Simulation summary

Q: What does RPBE on r2SCAN geometries give for tungsten impurity atoms dissolved in cubic RuTi (#221) (rich conditions defined by equilibrium with the elemental solids or by vacancy formation energies falling to zero, other intermetallic or compound phases disregarded) (remark: the same calculation in r2SCAN missed its lab check; this route is in doubt)?
A: The equilibrium Ea for Ru-vacancy-assisted diffusion from the ground-state site, Ru-rich is 7.65 eV and the activation energy for Ru-vacancy-mediated diffusion at equilibrium under Ti-rich conditions, referenced to the most stable site is 5.04 eV.

Q: What does DFT-r2SCAN give for tantalum impurity atoms dissolved in cubic ruthenium monoaluminide (#221) (rich conditions defined by equilibrium with the elemental solids or by vacancy formation energies falling to zero, other intermetallic or compound phases disregarded) (remark: this method missed its lab check; this route is in doubt)?
A: The equilibrium Ea for Ru-vacancy-assisted diffusion from the ground-state site, Ru-rich is 6.22 eV, the activation energy for Al-vacancy-mediated diffusion at equilibrium under Ru-rich conditions, referenced to the most stable site is 6.67 eV, the activation energy for Ru-vacancy-mediated diffusion at equilibrium under Al-rich conditions, referenced to the most stable site is 2.29 eV and the equilibrium Ea for Al-vacancy-assisted diffusion from the ground-state site, Al-rich is 8.43 eV.